vacuum-separated ZrO₂ (110) slab containing 8 cation planes and constructed from the non-centrosymmetric orthorhombic structure (space group Pca2_1), polar axis ∥ c, double-sided H₂O adsorption at 3 per 37 Å² per face; r2SCAN+rVV10 (remark: not checked against measurements); formation energy relative to monoclinic P21/c bulk and gas-phase H₂O at 0 K -57.8 meV per cation; energy of the parent bulk crystal relative to the bulk monoclinic (P21/c) phase 34.8 meV per cation